Computed values

At the DFT-r2SCAN level, GaTi$_2$Si (Amm2) shows an electric field gradient V$_{zz}$ at Ga of -2.00 ×10²¹ V/m², an EFG asymmetry parameter η at the Ga site of 0.55, a Ga quadrupolar coupling magnitude of 8.29 MHz, a highest zero-field quadrupole resonance frequency of the Ga nuclei of 4.35 MHz, an electric field gradient V$_{zz}$ at Si of -0.96 ×10²¹ V/m² and an EFG asymmetry parameter η at the Si site of 0.05.